DFT results

Task: estimate the r²SCAN result for Cs3AgF6 [No. 139].
Answer: calculated smallest direct band-gap energy Eg,dir 0.72 eV

Task: estimate the r²SCAN result for Sc4PdZn3 [No. 123] (remark: metallic, and in good metals electrons carry most of the heat).
Answer: K/G 1.90, speed of sound (longitudinal) 5.30 km/s, transverse elastic wave velocity vt 2.95 km/s, average acoustic velocity 3.28 km/s, Debye temperature θD 371 K and minimum phonon thermal conductivity 0.90 W/mK

Task: estimate the r²SCAN result for CaHfZrIr2 [No. 119].
Answer: modulus of elasticity in shear 34.3 GPa, Young's modulus 94.5 GPa, Poisson's ratio 0.38, density ρ 10.4 g/cm3, bulk modulus 128 GPa and AU 0.55

Task: estimate the r2SCAN + spin-orbit coupling result for Mg3[BPO4(OH)3]2·6H2O [No. 2].
Answer: spin splitting of the valence band 0.00 meV, linear-in-k valence-band spin-splitting parameter 0.00 eV Å, spin-orbit-induced spin splitting in the conduction band 0.00 meV and SOC-induced spin-splitting parameter α (conduction band) 0.00 eV Å

Q: What does r²SCAN give for Na2CeCu2S4 [C2/m]?
A: The electron m* (∥ b) is 8.4 m0.

Task: estimate the r²SCAN result for NaIO3 [No. 62].
Answer: Vzz(Na) 0.65 ×10²¹ V/m², Na quadrupolar asymmetry parameter ηQ 0.45, absolute value of the nuclear quadrupole coupling constant of sodium 1.63 MHz, Na NQR frequency ν_NQR (highest line) 0.842 MHz, Vzz(I) -54.0 ×10²¹ V/m² and I quadrupolar asymmetry parameter ηQ 0.07

Q: What does r²SCAN give for EuSc(BO3)2 [No. 148]?
A: The absolute value of the nuclear quadrupole coupling constant of boron is 2.68 MHz, the B NQR frequency ν_NQR (highest line) is 1.34 MHz, the Vzz(O) is -5.36 ×10²¹ V/m², the O quadrupolar asymmetry parameter ηQ is 0.89, the absolute value of the nuclear quadrupole coupling constant of oxygen is 3.32 MHz and the O NQR frequency ν_NQR (highest line) is 0.894 MHz.

Task: estimate the r²SCAN result for Y2Pd9Ag [P4/mmm].
Answer: mean atoms-in-molecules (AIM) charge on Y 1.74 e, mean atoms-in-molecules (AIM) charge on Pd -0.40 e and mean atoms-in-molecules (AIM) charge on Ag 0.16 e

Q: What does r²SCAN give for Y3SeO7 [No. 20]?
A: The mean atoms-in-molecules (AIM) charge on Y is 2.25 e, the mean atoms-in-molecules (AIM) charge on Se is 2.34 e and the mean atoms-in-molecules (AIM) charge on O is -1.30 e.

Q: What does r²SCAN give for KPd(SO4)2 [No. 12]?
A: The V/N is 14.2 Å3/atom.

Q: What does r²SCAN give for Mg3ZrRh3 [No. 65]?
A: The bandwidth of hyperbolic dispersion is 0.00 eV and the interband ε2 averaged over 800–2500 nm is 30.

Task: estimate the r2SCAN+rVV10 result for PuTe [No. 225].
Answer: Te 5p-band center vs. EF (occupied states) -3.77 eV

Q: What does r2SCAN+rVV10 give for SnGe4Te4Se [R3m]?
A: The ab-plane effective electron mass is 0.31 m0 and the conduction-band effective mass along c is 0.11 m0.

Q: What does r2SCAN+rVV10 give for CsSrInBr6 [P312]?
A: The enthalpy of formation is -1.68 eV atom⁻¹.

Q: What does r2SCAN+rVV10 give for RbLuCdSe3 [Cmcm]?
A: The electron effective mass along a is 0.26 m0, the conduction-band effective mass along c is 0.26 m0 and the electron m* (∥ b) is 0.34 m0.

Q: What does r²SCAN give for Au(BF4)F [No. 85]?
A: The electron DOS effective mass is 8.7 m0, the conduction band effective density of states Nc at 300 K is 6.4e+20 cm^-3, the splitting between the lowest CB and the next like-spin CB is 0.00 eV, the valence-band hole effective mass is 0.78 m0, the valence-band density-of-states effective mass is 7.3 m0 and the VB effective density of states at 300 K is 5e+20 cm^-3.

Task: estimate the r2SCAN+rVV10 result for C18H18O6Zn [C2].
Answer: modulus of elasticity in shear 6.9 GPa, Young's modulus 17.9 GPa, Poisson's ratio 0.30, density ρ 1.67 g/cm3, bulk modulus 14.2 GPa and AU 2.4

Q: What does r²SCAN give for ordered CaZr0.25Ti0.75GeO5 [No. 2]?
A: The splitting of the top two valence bands is 0.13 eV.

Task: estimate the r²SCAN result for Bi2CrS4 [No. 12].
Answer: Bi 6s PDOS per atom integrated over occupied states 1.9, Bi 6s-band center vs. EF (occupied states) -11.60 eV, Bi 6p PDOS per atom integrated over occupied states 2.2, Cr 3d PDOS per atom integrated over occupied states 4.7, Cr 3d-band center vs. EF (occupied states) -2.40 eV and S 3p PDOS per atom integrated over occupied states 4.7

Task: estimate the r²SCAN result for ScHfFe2Al4 [Pm].
Answer: Vzz(Sc) -2.40 ×10²¹ V/m², Sc quadrupolar asymmetry parameter ηQ 0.08, absolute value of the nuclear quadrupole coupling constant of scandium 12.8 MHz, Sc NQR frequency ν_NQR (highest line) 2.73 MHz, Vzz(Hf) -17.9 ×10²¹ V/m² and Hf quadrupolar asymmetry parameter ηQ 0.02

Task: estimate the r²SCAN result for Ca2RhAl3 [P63/mmc].
Answer: shortest Al–Al bond length 2.67 angstrom, NN Rh–Al separation 2.69 angstrom and NN Ca–Al separation 3.16 angstrom

Task: estimate the r2SCAN+rVV10 shifted to the HSE06 gap result for C10H12ClNO2 [No. 2].
Answer: energy at which direct absorption first reaches 1 per micrometre 4.16 eV, calculated optical absorption onset relative to Eg 0.00 eV, energy at which direct absorption first reaches 10 per micrometre 4.35 eV, α_dir(589 nm) 0.00 per μm and ideal PCE at 0.5 μm absorber thickness (direct transitions only) 0.0 %

Q: What does r²SCAN give for Mg3In4Ga [No. 12]?
A: The CIELAB lightness L* is 93, the a* (CIELAB colour) is 0.00, the CIE b* is -2 and the CIELAB chroma C* is 2.

Task: estimate the r²SCAN result for ordered Sc2AgIn0.5Ga0.5 [No. 166] (remark: metallic, and in good metals electrons carry most of the heat).
Answer: K/G 2.11, speed of sound (longitudinal) 4.84 km/s, transverse elastic wave velocity vt 2.60 km/s, average acoustic velocity 2.91 km/s, Debye temperature θD 317 K and minimum phonon thermal conductivity 0.75 W/mK